Crystal & Space group & Case & Method & Result \\
\hline
rhombohedral In$_3$ScO$_6$ & R-3, no. 148 & - & DD-r²SCANH & calculated VBM–CBM gap 4.15 eV \\
tetragonal BaMn$_2$Ge$_2$ & I4/mmm, no. 139 & -1% (001) biaxial strain & PBEsol+DMFT & largest paramagnetic-state d-shell local moment at long times 2.441 μ_B; largest instantaneous d-shell magnetic moment 2.938 μ_B \\
orthorhombic Mn$_5$CoIn$_6$ & Immm, no. 71 & - & DFT (r2SCAN) & density of electronic states g(E) within roughly 0.4 eV on either side of the Fermi level 0.601 states/eV per atom; electron spin polarization in an energy window around E$_F$ -37.62 %; largest on-site spin moment 3.504 μ_B \\
tetragonal Ni$_4$Cd$_3$Al & I4/mmm, no. 139 & - & DFT (LDA) & cell volume per atom 13.4 A^3/atom \\
trigonal V$_{10}$Si$_6$C & P-31m, no. 162 & - & PET-MAD-S 1.6 (machine-learned potential) & Hill shear modulus 140.7 GPa; modulus of elasticity (Hill average) 338.1 GPa; elastic constant C$_{11}$ 399.3 GPa; elastic constant C$_{12}$ 119.4 GPa; elastic constant C$_{13}$ 78.22 GPa; elastic constant C$_{33}$ 356.6 GPa \\
tetragonal Cu$_2$CoCl$_4$ & I-42m, no. 121 & - & PBEsol+SOC & largest on-site spin moment 2.314 μ_B; largest magnitude of the atomic orbital moment μ$_L$ 0.178 μ_B \\
1T-titanium disulfide & - & +2% uniaxial deformation along [0001], cell otherwise fixed & sX-LDA & calculated E$_g$^dir 1.091 eV \\
tetragonal Au$_5$Cu$_3$ & I4mm, no. 107 & - & EAM (force field) & lowest optical-branch frequency at the BZ center (negative for an imaginary mode) 67.45 1/cm \\